crystal; space group; case; theory; frequency of the lowest Γ-point optical mode (negative values denote imaginary frequencies) [1/cm]
Si3C5; P-43m; -2.25% biaxial strain in the (001) plane, other dimensions held; SevenNet-l3i5 (machine-learned potential); 363.5
anti-CdI2-type CTa2; -; -2% (0001) biaxial strain; SevenNet-0 (machine-learned potential); 117.0
Fe2RuPd2Ni3 intermetallic; #25; -; PET-OMat-S (machine-learned potential); 119.8
Fe6PtNi intermetallic; #123; -; DFT (PBEsol); 127.7
ordered Hf0.5Zr0.5N; #123; -; PET-OMAD-S (machine-learned potential); 171.8
Sc2AgSn intermetallic; #216; lattice parameters set to Li2AgSn values; MACE-MPA-0 (machine-learned potential); 140.3
WMo2 intermetallic; #164; +1% (0001) biaxial strain; r2SCAN meta-GGA; 175.9
copper oxide Cu2O; #224; +1.5% [001] uniaxial strain; rigid-ion Morse (force field); -36.90
cubic NaO3Ta; #221; +1.5% [001] uniaxial strain; DFT (PBE); -137.0
Hf3N8Si3; #146; -; PET-MAD-S 1.6 (machine-learned potential); 75.72
beta-Sn; #141; -2% (001) biaxial strain; DFT (PBEsol); 47.85
nickel molybdenum silicide Ni6MoSi6; #191; -1.2% (0001) biaxial strain; MACE-MPA-0 (machine-learned potential); -45.91
H2O4SiZn; #6; -; MACE-MPA-0 (machine-learned potential); 143.3
yttrium gallium nitride Y2Ga3N5; #139; lattice parameters set to Y2Sc3N5 values; r2SCAN meta-GGA; -288.4
ordered PbSnS1.5Te0.5; #47; -; PET-OMat-S (machine-learned potential); -111.4
CCu2N2; #139; -; MACE-MPA-0 (machine-learned potential); -59.30